Calculated properties

bare wurtzite ZnO(101̄0), ordered monolayer of the thiol C6HF5S (R-SH → RS* + H*, R = pentafluorophenyl, H* on a surface anion), surface density 2.98 molecules per nm², 1 in each cell by BEEF-vdW on rev-vdW-DF2 geometries (remark: not checked against measurements) -> SAM formation energy per molecule vs the unfunctionalized surface and gas-phase precursor (negative if exothermic) -2.09 eV
hydroxylated hexagonal La₂O₃(0001) surface at a coverage of 10.0 OH nm⁻², surface O atom (bonded to H and La, and to Al of the adsorbate; 0.2 Å above the adsorbate-free surface's top heavy atom) beside the adsorbed product of the step O-H* + O-AlMe2* → (O)2AlMe* + CH4 (earlier: AlMe3 monomer binds at O-H and loses Me as CH4), adsorbed at an areal density of 0.83/nm² by r2SCAN ΔSCF on r2SCAN+rVV10 geometries (remark: its lab check passed, but had no case like this; one of several forms of this termination; the surface is metastable, as it has a lower form; the product may have lower forms; a little less sure, as it converged slowly) -> BE(O 1s) relative to E_vac of the surface prior to adsorption (single-line experimental calibration) 535.39 eV
In_5/1T-PtSe₂ (monolayer), most favorable adsorption geometry found, cluster unreacted with the surface by rev-vdW-DF2 (remark: the same calculation in r2SCAN+rVV10 missed its lab check) -> energy per atom to break the cluster up completely into isolated adatoms on the surface 0.10 eV, E_(N−1) + E1 − EN (adsorbed clusters and isolated adatom) 0.19 eV, E_bind per atom, free-atom reference (positive = stable) 1.91 eV, fragmentation energy into adsorbed clusters of 3 and 2 atoms 0.43 eV
Si dangling-bond site backed by three C and substituted with N, near the SiO₂/4H-SiC(112̄0) interface, 4H-SiC side, 0.8 Å from interface no. 2 by HSE (remark: one site in one model) -> spin-only total magnetic moment of the supercell, charge state +2 0.00 Bohr magnetons, nearest-neighbor distance of the N atom, to C, charge state +2 1.440 Å, IAO atomic charge of N for the defect in charge state +2 0.09 e
the aqueous oxidation of the Si-C bond of Si(OH)2F-CH2SiH3 (a cluster model of SiC or SiCO) by HO2⁻, 3 further explicit waters, etchant at 1 mol/L, multistep oxidation by ωB97M-V/SMD//B3LYP-D4 (remark: this method missed its lab check; probably too high, as this functional overestimates saddles with a long O-O bond) -> gas-phase electronic term ΔE‡_gas of the Gibbs energy of activation at 25 °C 123.9 kJ/mol, implicit-solvent correction to the activation free energy at 25 °C 3.2 kJ/mol, ZPE contribution to ΔG‡ at 25 °C -4.9 kJ/mol, thermal enthalpy part of the Gibbs energy barrier at 25 °C -2.0 kJ/mol, entropy correction (-TΔS) to the Gibbs activation energy at 25 °C 7.5 kJ/mol
RhAl (space group Pm3̄m, #221), In substituting for Rh by RPBE on r2SCAN geometries (remark: not checked against measurements; may not be converged with the cell's size) -> In impurity formation energy, referenced to bulk In and bulk Rh 4.36 eV
CH₃CH₂I/Ru(0001) (methylcyclopentadienyl precoverage 1.9 nm⁻²), supercell area of 1.59 nm² by r2SCAN+rVV10//rev-vdW-DF2 (remark: the same calculation in rev-vdW-DF2 missed its lab check on clean surfaces; the clean surface's cell may differ in width) -> shift in adsorption energy vs. the clean surface (positive if weaker) 0.27 eV
Zn₂SiO₄ (amorphous), reaction Zn-O + CH3OH → Zn-OCH3 + H-O of one molecule with one Zn-O bond, molecule placed beside a representative 1.97 Å Zn–O bond prior to reaction, attacked Zn with 4 O neighbours, leaving O with 1 Si and 2 Zn at 117°, 130° to the bond by r2SCAN+rVV10 (remark: a learned potential made the glass; other bonds change too) -> separation between the Zn under attack and the departing O 1.96 Å, distance between the attacked Zn and the O of the molecule 2.12 Å, O(molecule)–H(transferred) distance 1.02 Å, O(leaving)–H(transferred) distance 2.69 Å